First-principles data

With r2SCAN+rVV10, we obtain for tungsten disulphide [P6_3/mmc] (polytype 2H, tensile axis [10-10], other σ_ij = 0) a W-S bond length (most elongated bond of this type) under a tensile strain of 27.5% of 2.796 Å and a W-S bond length (most elongated bond of this type) under a tensile strain of 30% of 2.862 Å.